First-principles data

With r2SCAN with HSE06's shift, we obtain for a-Ti24.8Ta5Al3.3O66.9 (remark: a learned potential made the glass) a calculated optical band gap (Tauc) of 4.11 eV and an optical constant n at 633 nm of 2.336.
Calculations on a-GeSiTeSe (atomic ratio Ge:Si:Te:Se = 29:13:42:16) with r2SCAN with HSE06's shift (remark: a learned potential made the glass; this method failed a lab check: Tauc gap, between like materials) yield a calculated optical band gap (Tauc) of 0.820 eV.
Calculations on a-Ta24.6Zr4.7O70.8 with r2SCAN with HSE06's shift (remark: a learned potential made the glass) yield a calculated optical band gap (Tauc) of 4.67 eV and an optical constant n at 633 nm of 2.122.
Calculations on a-In16.6Sn11.2Si6.1Ge2.2O63.9 with r²SCAN (remark: a learned potential made the glass) yield a static relative permittivity εr of 13.0.
With r2SCAN with HSE06's shift, we obtain for a-GeSiSeS (atomic ratio Ge:Si:Se:S = 16:24:16:44) (remark: a learned potential made the glass) an optical constant n at 1550 nm of 2.305.
With r2SCAN with HSE06's shift, we obtain for a-Hf12.7Y10.1Si7.8Sr6.7O62.8 (remark: a learned potential made the glass) a calculated optical band gap (Tauc) of 5.74 eV and an optical constant n at 633 nm of 1.887.
With r²SCAN, we obtain for amorphous Ta86Hf14 oxide (remark: a learned potential made the glass) a static relative permittivity εr of 18.1.
With r2SCAN+rVV10, we obtain for amorphous Al69Ti31 oxide (remark: a learned potential made the glass) a mass per unit volume of 3.471 g/cm³, a modulus of elasticity of 145 GPa, a mean cationic coordination number ⟨CN⟩ of 4.95, an average nearest-neighbor bond length of 1.859 Å and a formation energy per atom of -3.25 eV atom⁻¹.